Si(111) capped by a monolayer of H, one on each topmost Si, etch step (*Si)SiF3 + HF(g) + HF(g) → *SiH + HF(g) + SiF4(g) (HF breaking the last Si-Si back bond, with a second HF as the proton's relay; once the site has reacted with 2 HF), 1.15 nm² cell; r²SCAN+rVV10; r(Si–H) for the newly formed bond, product: 1.47 Å
Si0.5Ge0.5(100)-(2×1), with one F on each dimer atom, etch step (*Si)SiF3 + HF(g) → *SiH + SiF4(g) (HF breaking the last Si-Si back bond; once the site has reacted with 2 F2), at the Si that starts bonded to F at 1.56, F at 1.58, F at 1.59 and Si at 2.34 Å, whose 2.34 Å bond breaks, 1.22 nm² cell; r²SCAN+rVV10 (remark: may include the relief of strain in an etched pit; one random arrangement of the alloy; other bonds change too); length of the new silicon–hydrogen bond in the reaction product: 1.47 Å